| Crystal | Space group | Case | Method | Result |
|---|---|---|---|---|
| InCl₃ | C2/m | window: 120 400 | perturbation theory for the Raman spectrum (r²SCAN, on optB86b-vdW's modes) | scattering efficiency of the strongest Raman line between 120 and 400 cm⁻¹ 445.3 10⁻⁹ per cm and steradian; scattering efficiency of all the Raman lines between 120 and 400 cm⁻¹, longitudinal ones aside 559.3 10⁻⁹ per cm and steradian; share of the strongest Raman line between 120 and 400 cm⁻¹ in the area of all above 50 cm⁻¹, longitudinal ones aside 74 % |
| ScOCl | R3̄m | - | r2SCAN | scattering efficiency of the strongest Raman line between 120 and 400 cm⁻¹ 283.3 10⁻⁹ per cm and steradian; scattering efficiency of all the Raman lines between 120 and 400 cm⁻¹, longitudinal ones aside 479.3 10⁻⁹ per cm and steradian; share of the strongest Raman line between 120 and 400 cm⁻¹ in the spectrum's area 43 % |
| KTh2V3O12 | I41/a | window: 120 400 | r2SCAN | scattering efficiency of the strongest Raman line between 120 and 400 cm⁻¹ 252.3 10⁻⁹ per cm and steradian; scattering efficiency of all the Raman lines between 120 and 400 cm⁻¹, longitudinal ones aside 787.8 10⁻⁹ per cm and steradian; share of the strongest Raman line between 120 and 400 cm⁻¹ in the spectrum's area 15 %; highest vibration at Γ, without the longitudinal shift 925 cm⁻¹ |